When MoAlB₄ (space group P6/mmm) is calculated with HSE06 hybrid DFT, the single-crystal elastic constant C33 is 455.2 GPa, the single-crystal elastic constant C44 is 74.60 GPa, the polycrystalline Poisson's ratio ν (Hill average) is 0.266, the speed of sound (longitudinal, polycrystalline) is 8.941 km s⁻¹, the transverse sound velocity v_t of the polycrystalline aggregate is 5.049 km s⁻¹ and the Debye temperature (elastic) is 818.1 K.
When Sr3CaBr8 (space group I4/mmm) is calculated with HSE12s, the single-crystal elastic constant C33 is 65.73 GPa, the single-crystal elastic constant C44 is 4.82 GPa, the polycrystalline Poisson's ratio ν (Hill average) is 0.361, the speed of sound (longitudinal, polycrystalline) is 3.323 km s⁻¹, the transverse sound velocity v_t of the polycrystalline aggregate is 1.549 km s⁻¹ and the Debye temperature (elastic) is 162.0 K.
We ran HSE06 hybrid DFT on MoPd6Zn (space group P4/mmm) and found that its single-crystal elastic constant C33 is 256.8 GPa, its single-crystal elastic constant C44 is 102.9 GPa, its polycrystalline Poisson's ratio ν (Hill average) is 0.303, its speed of sound (longitudinal, polycrystalline) is 5.160 km s⁻¹, its transverse sound velocity v_t of the polycrystalline aggregate is 2.745 km s⁻¹ and its Debye temperature (elastic) is 373.1 K.
When Ca₃Al₂Se₆ (space group R3) is calculated with DFT (PBEsol), the single-crystal elastic constant C33 is 53.02 GPa, the single-crystal elastic constant C44 is 10.99 GPa, the polycrystalline Poisson's ratio ν (Hill average) is 0.300, the speed of sound (longitudinal, polycrystalline) is 3.275 km s⁻¹, the transverse sound velocity v_t of the polycrystalline aggregate is 1.752 km s⁻¹ and the Debye temperature (elastic) is 192.6 K.
When TiRu₂P₂ (space group I4/mmm) is calculated with DFT (PBEsol), the single-crystal elastic constant C33 is 394.2 GPa, the single-crystal elastic constant C44 is 30.68 GPa, the Drude plasma energy ħω_p averaged over directions is 4.370 eV, the in-plane Drude plasma frequency is 3.887 eV, the intraband plasma frequency ω_p (E ∥ c) is 5.202 eV and the direction-averaged ρλ is 12.19 10⁻¹⁶ Ω m².
We ran DFT (PBEsol) on Zr3Cu4Ga2 (space group P-62m) and found that its single-crystal elastic constant C33 is 167.2 GPa, its single-crystal elastic constant C44 is 100.5 GPa, its polycrystalline Poisson's ratio ν (Hill average) is 0.324, its speed of sound (longitudinal, polycrystalline) is 5.218 km s⁻¹, its transverse sound velocity v_t of the polycrystalline aggregate is 2.665 km s⁻¹ and its Debye temperature (elastic) is 355.7 K.
When Co₂Zn₂Ge (space group P-3m1) is calculated with HSE06 hybrid DFT, the single-crystal elastic constant C33 is 256.7 GPa, the single-crystal elastic constant C44 is 48.90 GPa, the polycrystalline Poisson's ratio ν (Hill average) is 0.322, the speed of sound (longitudinal, polycrystalline) is 5.272 km s⁻¹, the transverse sound velocity v_t of the polycrystalline aggregate is 2.699 km s⁻¹ and the Debye temperature (elastic) is 379.9 K.
When BaHfV₂O₈ (space group P-3m1) is calculated with BEEF-vdW, the single-crystal elastic constant C33 is 86.11 GPa, the single-crystal elastic constant C44 is 29.33 GPa, the polycrystalline Poisson's ratio ν (Hill average) is 0.298, the speed of sound (longitudinal, polycrystalline) is 4.872 km s⁻¹, the transverse sound velocity v_t of the polycrystalline aggregate is 2.613 km s⁻¹ and the Debye temperature (elastic) is 336.4 K.
When V₅Mo₂ (space group I4/mmm) is calculated with DFT (PBEsol), the single-crystal elastic constant C33 is 332.3 GPa, the single-crystal elastic constant C44 is 32.27 GPa, the polycrystalline Poisson's ratio ν (Hill average) is 0.386, the speed of sound (longitudinal, polycrystalline) is 6.122 km s⁻¹, the transverse sound velocity v_t of the polycrystalline aggregate is 2.636 km s⁻¹ and the Debye temperature (elastic) is 371.8 K.
When SrMgZrPt₂ (space group I-4m2) is calculated with DFT (PBEsol), the single-crystal elastic constant C33 is 151.7 GPa, the single-crystal elastic constant C44 is 21.68 GPa, the polycrystalline Poisson's ratio ν (Hill average) is 0.369, the speed of sound (longitudinal, polycrystalline) is 3.783 km s⁻¹, the transverse sound velocity v_t of the polycrystalline aggregate is 1.722 km s⁻¹ and the Debye temperature (elastic) is 205.8 K.
When Hf₄SnC₂As (space group P-6m2) is calculated with DFT (PBEsol), the single-crystal elastic constant C33 is 302.6 GPa, the single-crystal elastic constant C44 is 123.5 GPa, the polycrystalline Poisson's ratio ν (Hill average) is 0.231, the speed of sound (longitudinal, polycrystalline) is 5.057 km s⁻¹, the transverse sound velocity v_t of the polycrystalline aggregate is 2.991 km s⁻¹ and the Debye temperature (elastic) is 389.7 K.
We ran DFT (PBEsol) on Ba4AuZn (space group P4/mmm) and found that its single-crystal elastic constant C33 is 26.67 GPa, its single-crystal elastic constant C44 is 9.00 GPa, its polycrystalline Poisson's ratio ν (Hill average) is 0.251, its speed of sound (longitudinal, polycrystalline) is 2.404 km s⁻¹, its transverse sound velocity v_t of the polycrystalline aggregate is 1.386 km s⁻¹ and its Debye temperature (elastic) is 134.5 K.
When Ti2NbC2Si (space group P63mc) is calculated with DFT (PBEsol), the single-crystal elastic constant C33 is 372.0 GPa, the single-crystal elastic constant C44 is 172.0 GPa, the polycrystalline Poisson's ratio ν (Hill average) is 0.247, the speed of sound (longitudinal, polycrystalline) is 8.371 km s⁻¹, the transverse sound velocity v_t of the polycrystalline aggregate is 4.853 km s⁻¹ and the Debye temperature (elastic) is 700.1 K.
We ran DFT (PBEsol) on BaAg₂S₂ (space group I4/mmm) and found that its single-crystal elastic constant C33 is 101.7 GPa, its single-crystal elastic constant C44 is 18.42 GPa, its polycrystalline Poisson's ratio ν (Hill average) is 0.329, its speed of sound (longitudinal, polycrystalline) is 3.929 km s⁻¹, its transverse sound velocity v_t of the polycrystalline aggregate is 1.986 km s⁻¹ and its Debye temperature (elastic) is 238.1 K.
When ZrRu6Si4 (space group P-6m2) is calculated with DFT (PBEsol), the single-crystal elastic constant C33 is 327.2 GPa, the single-crystal elastic constant C44 is 122.7 GPa, the polycrystalline Poisson's ratio ν (Hill average) is 0.330, the speed of sound (longitudinal, polycrystalline) is 6.542 km s⁻¹, the transverse sound velocity v_t of the polycrystalline aggregate is 3.296 km s⁻¹ and the Debye temperature (elastic) is 456.8 K.
When Ba₂Mg₂As₂O (space group I4/mmm) is calculated with DFT (PBEsol), the single-crystal elastic constant C33 is 66.52 GPa, the single-crystal elastic constant C44 is 21.05 GPa, the polycrystalline Poisson's ratio ν (Hill average) is 0.214, the speed of sound (longitudinal, polycrystalline) is 4.167 km s⁻¹, the transverse sound velocity v_t of the polycrystalline aggregate is 2.514 km s⁻¹ and the Debye temperature (elastic) is 290.2 K.